First-principles data

We ran rev-vdW-DF2 on Mo(110) with H at the transition state for inward diffusion (H areal density 1.8 nm⁻², path endpoints: lowest-energy subsurface sites ≤ 2.15 Å and 2.15–4.3 Å deep) and found that its maximum displacement of the host atoms is 0.13 Å and its elastic energy of the host crystal is 0.31 eV.